## Sn₂CuCoSc₂ (Pmc2₁)
r2SCAN+rVV10 results
mean atomic volume: 19 Å³/atom

## TbMn4Si2 (Cmmm), (010) surface
r²SCAN results
work function φ: 3.0 eV

## (111)-oriented Zr₅Mg₂O₁₂ surface (P1̄)
r2SCAN+rVV10 results
E_surf: 1.1 J m-2

## SrCa3Hf4O12 (Pm)
HSE06, on the structure from r2SCAN, of the electrons alone, at long wavelengths results
HSE06-calculated refractive-index anisotropy Δn: 0.013
HSE06 refractive index: 1.966